Calculated properties

Ba4ZnIn3 (P4/mmm, #123) by r2SCAN => formation energy -0.43 eV per atom
Na2Bi4O7 (C2/c, #15) by r2SCAN => formation energy -1.40 eV per atom
Ba3Sr3Ca (P6_3/m, #176) by r2SCAN => formation energy -0.04 eV per atom
NiNpF6 (Fm-3m, #225) by r2SCAN+U => formation energy -3.29 eV per atom